Simulation summary

CuCoSi4 (space group R-3m), (11-20) face, 3.9 Å thick layer | DFT (r2SCAN) | mean density of states in a window of roughly ±0.2 eV centred on E_F: 0.323 states/eV per atom
Ta2Te (space group P4/nmm), sheet, 1 layer | DFT (LDA) | mean density of states in a window of roughly ±0.2 eV centred on E_F: 0.752 states/eV per atom
CuPtZr2, (110)-oriented slab, approximately 9 Å thick, with Li on the outermost Cu sites | DFT-PBEsol | mean density of states in a window of roughly ±0.2 eV centred on E_F: 1.245 states/eV per atom
B27 TiSi, (001) face, 19.9 Å thick layer | DFT (r2SCAN) | mean density of states in a window of roughly ±0.2 eV centred on E_F: 0.546 states/eV per atom